Calculated properties

Task: estimate the DFT (PBEsol) result for ordered BaSe0.75Te0.25 [Pmmm, no. 47].
Answer: enthalpy of formation -1.97 eV atom⁻¹

Task: estimate the DFT (PBEsol) result for TiCuTlSe3 [P2_1/m, no. 11].
Answer: enthalpy of formation -0.73 eV atom⁻¹